cubic Sn7Ru3 [#229], cadmium substituting for ruthenium (Cd_Ru), 1 in 12 by r2SCAN (remark: doubtful) => substitution energy E_sub 1.07 eV
inverse trirutile V2WO6, tantalum substituting for tungsten (Ta_W), 1 in 4 by r2SCAN => substitution energy E_sub -2.74 eV
chalcopyrite silver indium disulfide [#122], mercury substituting for indium (Hg_In), 1 in 10 by HSE06 (remark: doubtful: it includes the strain energy of another functional's geometry) => substitution energy E_sub 2.61 eV
tetragonal Mn2NbHf [#123], zirconium substituting for niobium (Zr_Nb), 1 in 8 by PBEsol => substitution energy E_sub 0.36 eV